Relaxed structures from a DFT study of interstitial Cu at the As core of the perfect 60° dislocation in GaAs (F-43m)

They can include metastable forms and reference structures, such as a clean host or a free molecule. Learned potentials proposed many of the starting structures, and made any amorphous part.

The defect in the dipole's cell (As288CuGa288, net moment 1 μB), relaxed in r2SCAN:
577
Lattice="18.9511 -19.7375 -0.8986 22.6495 19.7375 0.508 0 0 16.0337" pbc="T T T"
As 24.824 -0.434 -0.228
As 23.017 -3.711 0.012
Ga 18.335 -2.879 -0.005
Ga 25.322 -2.871 0.015
Ga 23.184 -6.175 0.14
As 16.096 -3.75 0.077
As 20.658 -16.865 0.205
Ga 23.045 -16.036 0.19
As 23.2 -13.566 0.232
Ga 25.563 -12.768 0.248
As 25.612 -10.275 0.231
Ga 20.935 -9.457 0.22
As 20.878 -6.995 0.161
As 27.959 -6.917 0.209
Ga 16.27 -6.194 0.217
As 30.337 -3.433 0.19
Ga 16.133 -16.04 0.265
As 16.285 -13.585 0.323
Ga 18.59 -12.745 0.262
As 18.63 -10.288 0.264
Ga 27.955 -9.435 0.275
Ga 30.301 -5.989 0.274
Ga 14.075 -9.486 0.382
As 14.015 -7.062 0.386
Ga 11.644 -3.039 0.426
As 11.117 -0.666 0.432
As 11.79 -10.293 0.505
Ga 32.876 -2.738 0.494
Ga 9.474 -6.385 0.619
As 7.16 -7.057 0.72
As 9.469 -3.999 0.734
As 40.42 -0.439 0.664
As 33.504 -0.319 0.736
Ga 35.915 0.444 0.692
As 36.469 2.865 0.835
Ga 5.172 -2.859 0.87
Ga 1.192 0.438 1.043
Ga 32.144 3.966 1.006
Ga 34.451 7.038 0.957
As 5.7 -0.437 1.058
Ga 8.113 0.371 1.107
As 8.841 2.76 1.145
As 29.908 3.108 1.142
As 32.138 6.354 1.058
Ga 27.567 7.071 1.239
Ga 29.817 10.274 1.161
Ga 11.374 3.473 1.29
As 11.323 6.017 1.256
Ga 13.661 6.932 1.332
As 13.662 9.452 1.279
As 27.525 9.49 1.255
Ga 25.333 13.587 1.337
Ga 25.45 3.741 1.413
As 18.414 6.155 1.412
As 25.318 6.185 1.353
Ga 20.719 6.984 1.406
As 20.674 9.444 1.377
Ga 16.007 10.275 1.351
Ga 22.978 10.281 1.351
As 23.029 12.736 1.379
As 16.065 12.762 1.355
Ga 18.425 13.557 1.397
As 25.503 16.039 1.414
As 14.449 -0.542 1.547
As 16.274 2.838 1.483
As 23.215 2.859 1.507
Ga 18.572 3.689 1.503
As 18.619 16.02 1.458
Ga 20.993 16.862 1.465
As 21.363 -0.442 1.748
Ga 16.681 0.388 1.672
Ga 23.62 0.42 1.732
As 28.275 -0.358 1.774
As 19.519 -3.718 2.021
Ga 21.795 -2.883 1.984
As 26.604 -3.656 2.064
Ga 14.935 -2.93 2.07
Ga 28.949 -2.771 2.122
Ga 30.272 0.902 2.065
Ga 19.549 -16.026 2.216
Ga 22.05 -12.74 2.237
As 22.099 -10.273 2.227
Ga 24.428 -9.456 2.225
As 17.423 -7.014 2.222
As 24.391 -6.979 2.161
Ga 19.702 -6.173 2.156
Ga 26.717 -6.136 2.188
As 17.21 -16.886 2.256
As 19.719 -13.567 2.259
Ga 15.19 -12.734 2.342
As 29.121 -10.314 2.298
Ga 17.49 -9.462 2.272
As 31.476 -6.885 2.309
As 15.206 -10.298 2.371
Ga 12.875 -6.275 2.412
As 12.757 -3.863 2.403
Ga 10.645 -9.531 2.534
Ga 33.854 -6.122 2.455
As 34.013 -3.637 2.505
As 10.619 -7.133 2.593
Ga 36.449 -2.863 2.569
Ga 6.075 -6.213 2.75
As 36.967 -0.433 2.686
Ga 39.349 0.419 2.675
As 6.156 -3.781 2.85
Ga 8.457 -3.101 2.781
Ga 32.573 0.729 2.784
Ga 35.47 3.785 2.859
As 35.548 6.208 2.94
As 2.268 -0.417 3.041
As 33.178 3.083 2.979
As 9.055 -0.736 3.093
Ga 4.648 0.432 3.067
As 5.211 2.86 3.102
Ga 7.657 3.623 3.143
Ga 31.002 7.11 3.086
As 30.97 9.511 3.142
Ga 28.766 3.901 3.164
As 7.766 6.114 3.163
As 28.724 6.307 3.226
Ga 10.143 6.894 3.24
As 12.679 2.707 3.322
As 24.117 9.454 3.347
Ga 12.49 10.322 3.262
Ga 26.398 10.303 3.276
As 26.427 12.738 3.324
Ga 13.149 0.233 3.433
As 26.602 2.912 3.423
Ga 14.998 3.64 3.436
As 14.885 6.125 3.36
As 21.889 6.159 3.414
Ga 17.213 6.968 3.401
Ga 24.167 7.006 3.362
As 17.183 9.445 3.363
Ga 19.512 10.264 3.381
As 19.573 12.729 3.398
Ga 21.902 13.563 3.393
Ga 24.433 16.887 3.434
As 19.777 2.858 3.53
Ga 22.049 3.704 3.498
As 22.096 16.02 3.457
As 17.903 -0.447 3.721
Ga 20.163 0.411 3.714
Ga 27.045 0.497 3.725
As 24.825 -0.434 3.779
As 23.015 -3.71 4.019
Ga 18.339 -2.882 4.006
Ga 25.321 -2.87 4.023
Ga 23.183 -6.174 4.149
As 16.103 -3.757 4.091
As 20.652 -16.864 4.215
Ga 23.034 -16.031 4.213
As 23.197 -13.562 4.243
As 25.611 -10.277 4.241
Ga 20.934 -9.457 4.229
As 20.877 -6.995 4.169
As 27.959 -6.92 4.217
Ga 16.273 -6.198 4.229
As 30.336 -3.435 4.198
Ga 16.132 -16.039 4.273
As 16.285 -13.585 4.332
Ga 25.56 -12.769 4.264
Ga 18.589 -12.744 4.272
As 18.629 -10.287 4.272
Ga 27.955 -9.44 4.283
Ga 30.3 -5.992 4.282
Ga 14.076 -9.488 4.392
As 14.018 -7.066 4.396
Ga 11.646 -3.023 4.424
As 11.144 -0.647 4.402
As 11.792 -10.296 4.515
Ga 32.875 -2.739 4.503
Ga 9.476 -6.38 4.622
As 7.164 -7.056 4.729
As 9.474 -3.998 4.737
As 40.424 -0.439 4.668
As 33.501 -0.319 4.745
Ga 35.913 0.444 4.701
As 36.468 2.865 4.843
Ga 5.169 -2.862 4.881
Ga 32.144 3.966 5.015
Ga 34.452 7.036 4.966
As 5.703 -0.444 5.075
Ga 8.127 0.326 5.069
Ga 1.197 0.439 5.051
As 8.827 2.738 5.147
As 32.138 6.354 5.066
As 29.908 3.107 5.15
Ga 27.568 7.072 5.247
Ga 29.818 10.275 5.169
Ga 11.359 3.45 5.282
As 11.319 6.002 5.264
Ga 13.655 6.923 5.339
As 13.66 9.445 5.286
As 27.526 9.491 5.263
Ga 25.333 13.586 5.346
Ga 25.452 3.742 5.422
As 18.411 6.153 5.419
As 25.319 6.186 5.362
Ga 20.717 6.982 5.413
As 20.673 9.443 5.385
Ga 16.004 10.271 5.359
Ga 22.977 10.28 5.359
As 23.029 12.736 5.387
As 16.064 12.759 5.363
Ga 18.424 13.556 5.405
As 25.501 16.037 5.424
As 16.26 2.836 5.481
As 23.218 2.859 5.516
Ga 18.562 3.688 5.506
As 18.619 16.019 5.465
Ga 20.994 16.862 5.471
As 14.452 -0.544 5.552
Ga 16.68 0.388 5.676
Ga 23.625 0.42 5.741
As 21.37 -0.442 5.757
As 28.274 -0.358 5.782
As 19.522 -3.719 6.032
Ga 21.798 -2.883 5.995
As 26.604 -3.657 6.072
Ga 14.934 -2.931 6.076
Ga 28.948 -2.771 6.13
Ga 30.27 0.901 6.076
Ga 19.546 -16.027 6.229
As 22.098 -10.273 6.237
Ga 24.428 -9.457 6.235
As 17.425 -7.016 6.234
As 24.39 -6.979 6.17
Ga 19.703 -6.174 6.166
Ga 26.716 -6.137 6.195
As 17.208 -16.886 6.265
As 19.718 -13.567 6.269
Ga 22.049 -12.74 6.251
As 29.121 -10.321 6.305
Ga 17.49 -9.463 6.283
As 31.476 -6.887 6.317
Ga 15.191 -12.736 6.351
As 15.207 -10.302 6.38
Ga 12.873 -6.273 6.415
As 12.754 -3.86 6.404
Ga 10.644 -9.53 6.541
Ga 33.854 -6.123 6.462
As 34.013 -3.638 6.513
As 10.617 -7.132 6.598
Ga 36.45 -2.864 6.576
As 36.969 -0.434 6.692
Ga 39.352 0.418 6.682
Ga 6.074 -6.213 6.757
Ga 8.458 -3.11 6.78
Ga 32.572 0.729 6.794
As 6.155 -3.784 6.859
Ga 35.471 3.785 6.868
As 35.548 6.207 6.949
As 2.263 -0.42 7.048
As 33.178 3.083 6.987
As 9.043 -0.746 7.08
Ga 4.641 0.429 7.081
As 5.21 2.856 7.114
Ga 31.002 7.111 7.094
Ga 7.659 3.609 7.15
Ga 28.767 3.901 7.173
As 7.766 6.104 7.173
As 28.724 6.307 7.234
Ga 10.142 6.885 7.248
As 30.969 9.511 7.15
As 12.674 2.707 7.326
Ga 12.489 10.318 7.269
Ga 26.397 10.302 7.284
As 26.426 12.736 7.333
Ga 13.138 0.237 7.423
As 26.603 2.912 7.432
Ga 14.994 3.638 7.441
As 14.883 6.123 7.367
As 21.888 6.159 7.422
Ga 17.211 6.967 7.409
Ga 24.167 7.006 7.369
As 17.182 9.444 7.372
As 24.116 9.453 7.355
Ga 19.511 10.263 7.389
As 19.571 12.728 7.406
Ga 21.9 13.562 7.401
Ga 24.428 16.885 7.444
As 19.772 2.858 7.534
Ga 22.045 3.704 7.503
As 22.093 16.019 7.465
As 17.913 -0.446 7.721
Ga 20.17 0.412 7.72
Ga 27.045 0.496 7.735
As 24.824 -0.434 7.791
As 23.017 -3.71 8.029
Ga 18.339 -2.881 8.014
Ga 25.322 -2.871 8.032
As 16.101 -3.753 8.1
As 20.653 -16.867 8.224
Ga 23.038 -16.038 8.229
As 25.612 -10.28 8.248
Ga 20.934 -9.456 8.239
As 20.877 -6.994 8.179
As 27.959 -6.919 8.223
Ga 16.272 -6.196 8.237
Ga 23.184 -6.174 8.159
As 30.337 -3.434 8.205
Ga 16.133 -16.04 8.284
As 16.284 -13.585 8.342
As 23.2 -13.568 8.253
Ga 25.565 -12.775 8.276
Ga 18.589 -12.745 8.282
As 18.629 -10.288 8.283
Ga 27.955 -9.439 8.288
Ga 30.3 -5.991 8.289
Ga 14.076 -9.491 8.398
As 14.019 -7.069 8.397
Ga 11.638 -3.024 8.421
As 11.129 -0.649 8.383
As 11.791 -10.295 8.523
Ga 32.877 -2.739 8.51
Ga 9.473 -6.381 8.627
As 7.16 -7.057 8.737
As 9.469 -4 8.742
As 40.423 -0.44 8.677
Ga 35.916 0.443 8.709
As 33.504 -0.319 8.753
Ga 5.16 -2.864 8.889
As 36.469 2.865 8.853
Ga 32.144 3.966 9.023
Ga 34.451 7.037 8.975
As 5.688 -0.451 9.083
Ga 8.128 0.277 9.077
Ga 1.195 0.435 9.063
As 8.829 2.705 9.144
As 32.138 6.354 9.075
As 29.908 3.107 9.159
Ga 29.817 10.274 9.176
Ga 11.345 3.442 9.283
As 11.32 5.998 9.274
Ga 13.654 6.923 9.347
Ga 27.567 7.071 9.256
As 13.66 9.445 9.295
As 27.525 9.49 9.272
Ga 25.45 3.741 9.43
As 18.412 6.154 9.426
As 25.318 6.185 9.37
Ga 20.717 6.982 9.421
As 20.672 9.442 9.393
Ga 16.004 10.271 9.367
Ga 22.976 10.279 9.366
As 23.026 12.734 9.395
As 16.064 12.759 9.371
Ga 18.424 13.555 9.413
Ga 25.329 13.584 9.353
As 25.494 16.033 9.431
As 14.47 -0.54 9.542
As 16.26 2.837 9.489
As 23.215 2.859 9.523
Ga 18.562 3.689 9.513
As 18.619 16.019 9.473
Ga 20.993 16.861 9.48
Ga 16.697 0.389 9.675
As 21.364 -0.441 9.77
As 28.275 -0.359 9.791
Ga 23.621 0.42 9.752
As 19.521 -3.717 10.041
Ga 21.797 -2.882 10.003
As 26.605 -3.657 10.08
Ga 14.936 -2.926 10.089
Ga 28.95 -2.771 10.138
Ga 30.272 0.901 10.083
Ga 19.55 -16.03 10.239
As 22.1 -10.273 10.245
Ga 24.429 -9.458 10.242
As 17.423 -7.014 10.243
As 24.392 -6.98 10.178
Ga 19.702 -6.173 10.176
Ga 26.718 -6.137 10.203
As 17.21 -16.888 10.274
As 19.72 -13.57 10.278
Ga 22.051 -12.741 10.257
As 29.121 -10.313 10.311
Ga 17.489 -9.462 10.291
As 31.477 -6.884 10.324
Ga 15.19 -12.734 10.361
As 15.205 -10.299 10.39
Ga 12.875 -6.286 10.417
As 12.757 -3.871 10.398
Ga 10.642 -9.531 10.55
Ga 33.855 -6.121 10.47
As 34.014 -3.637 10.521
As 10.614 -7.132 10.605
Ga 36.451 -2.863 10.585
As 36.97 -0.434 10.702
Ga 39.354 0.417 10.692
Ga 6.065 -6.216 10.763
Ga 8.424 -3.088 10.757
Ga 32.574 0.729 10.801
As 6.132 -3.792 10.872
Ga 35.47 3.785 10.877
As 33.178 3.083 10.996
As 35.547 6.208 10.958
As 2.264 -0.425 11.056
Ga 4.653 0.403 11.119
As 5.216 2.837 11.122
Ga 7.667 3.581 11.143
Ga 31.001 7.11 11.102
As 8.827 -0.718 11.184
Ga 28.766 3.9 11.181
As 7.774 6.091 11.181
As 28.723 6.307 11.242
As 30.967 9.51 11.158
Ga 10.143 6.896 11.254
Ga 12.49 10.324 11.276
Ga 26.394 10.299 11.292
As 26.419 12.732 11.341
Ga 13.267 0.33 11.436
As 12.675 2.748 11.355
As 26.602 2.912 11.44
As 14.889 6.135 11.377
As 21.887 6.158 11.43
Ga 17.217 6.971 11.417
Ga 24.165 7.004 11.378
As 17.184 9.447 11.38
As 24.113 9.451 11.363
Ga 19.513 10.264 11.397
As 19.572 12.729 11.414
Ga 21.9 13.562 11.409
As 19.772 2.859 11.542
Ga 15.01 3.654 11.455
Ga 22.045 3.703 11.511
As 22.092 16.018 11.474
Ga 24.426 16.885 11.454
As 17.896 -0.443 11.739
Ga 20.159 0.412 11.734
Ga 27.045 0.496 11.743
As 24.825 -0.434 11.798
As 11.16 -0.789 11.919
As 23.017 -3.71 12.037
Ga 18.341 -2.877 12.023
Ga 25.323 -2.871 12.04
As 16.103 -3.751 12.107
As 20.661 -16.869 12.232
Ga 23.049 -16.037 12.229
Ga 20.935 -9.457 12.246
As 20.878 -6.995 12.187
As 27.96 -6.919 12.232
Ga 16.27 -6.196 12.248
Ga 23.184 -6.174 12.166
As 30.337 -3.434 12.214
Ga 16.133 -16.04 12.291
As 16.285 -13.585 12.35
As 23.202 -13.567 12.259
Ga 25.567 -12.776 12.274
Ga 18.59 -12.746 12.289
As 18.63 -10.288 12.29
As 25.614 -10.281 12.255
Ga 27.956 -9.438 12.297
Ga 30.301 -5.99 12.298
Ga 14.074 -9.486 12.409
As 14.014 -7.061 12.411
Ga 11.625 -3.133 12.441
As 11.79 -10.293 12.532
Ga 32.877 -2.739 12.519
Ga 9.464 -6.391 12.635
As 7.152 -7.063 12.743
As 9.426 -4.005 12.727
As 40.425 -0.44 12.686
Ga 35.915 0.443 12.717
As 33.503 -0.319 12.762
Ga 5.146 -2.824 12.895
As 36.469 2.865 12.861
Ga 32.144 3.966 13.032
Ga 34.451 7.038 12.983
As 5.746 -0.456 13.094
Cu 8.007 0.339 13.144
Ga 1.2 0.432 13.069
As 32.137 6.355 13.083
As 8.869 2.722 13.167
As 29.908 3.108 13.167
Ga 29.814 10.269 13.185
Ga 11.353 3.51 13.328
As 11.342 6.051 13.282
Ga 27.566 7.069 13.264
As 13.669 9.464 13.303
As 27.522 9.487 13.28
Ga 25.449 3.74 13.438
As 18.413 6.155 13.436
As 25.317 6.184 13.378
Ga 13.67 6.952 13.358
Ga 20.718 6.983 13.43
As 20.672 9.443 13.402
Ga 16.012 10.282 13.376
Ga 22.976 10.279 13.375
As 23.026 12.734 13.404
As 16.068 12.767 13.38
Ga 18.428 13.56 13.422
Ga 25.328 13.586 13.362
As 25.494 16.032 13.443
As 16.263 2.847 13.505
As 23.215 2.858 13.531
Ga 18.567 3.69 13.522
As 18.621 16.022 13.482
Ga 20.995 16.862 13.489
As 14.412 -0.519 13.586
Ga 16.664 0.396 13.691
As 21.365 -0.442 13.777
As 28.275 -0.358 13.799
Ga 23.621 0.42 13.759
Ga 10.492 0.628 13.815
As 19.521 -3.718 14.049
Ga 21.797 -2.883 14.011
As 26.605 -3.657 14.089
Ga 14.932 -2.919 14.083
Ga 28.95 -2.771 14.147
Ga 30.272 0.902 14.092
Ga 19.55 -16.03 14.242
Ga 24.43 -9.458 14.248
As 17.425 -7.015 14.25
As 24.392 -6.98 14.186
Ga 19.703 -6.173 14.182
Ga 26.718 -6.137 14.212
As 17.21 -16.887 14.281
As 19.72 -13.569 14.284
Ga 22.051 -12.741 14.262
As 22.1 -10.273 14.252
As 29.123 -10.306 14.324
Ga 17.49 -9.463 14.298
As 31.478 -6.881 14.334
Ga 15.19 -12.734 14.368
As 15.206 -10.299 14.397
Ga 12.869 -6.275 14.434
As 12.756 -3.853 14.434
Ga 33.856 -6.119 14.48
As 34.015 -3.635 14.531
Ga 10.643 -9.527 14.558
As 10.611 -7.126 14.615
Ga 36.451 -2.863 14.594
As 36.97 -0.433 14.71
Ga 39.354 0.418 14.7
Ga 6.066 -6.219 14.774
Ga 8.441 -3.157 14.792
Ga 32.573 0.729 14.81
As 6.131 -3.791 14.865
Ga 35.47 3.785 14.885
As 33.178 3.083 15.004
As 35.547 6.208 14.965
As 2.258 -0.423 15.074
Ga 4.648 0.412 15.057
As 5.232 2.845 15.123
Ga 31.002 7.111 15.111
As 8.948 -0.77 15.165
Ga 7.684 3.61 15.151
Ga 28.766 3.901 15.189
As 7.774 6.11 15.187
As 30.968 9.512 15.167
As 28.723 6.308 15.251
Ga 10.145 6.906 15.263
Ga 12.492 10.327 15.287
Ga 26.395 10.299 15.301
As 26.42 12.732 15.349
As 12.703 2.761 15.361
As 26.602 2.912 15.448
As 14.896 6.144 15.386
As 21.887 6.158 15.439
Ga 17.221 6.978 15.428
Ga 24.165 7.004 15.387
As 17.188 9.453 15.389
As 24.114 9.451 15.372
Ga 19.516 10.268 15.407
As 19.573 12.731 15.424
Ga 21.902 13.563 15.418
Ga 13.129 0.282 15.49
Ga 15.025 3.664 15.481
Ga 22.046 3.703 15.521
As 22.092 16.019 15.485
Ga 24.425 16.887 15.46
As 19.772 2.858 15.552
As 17.892 -0.445 15.741
Ga 20.156 0.411 15.736
Ga 27.045 0.496 15.751
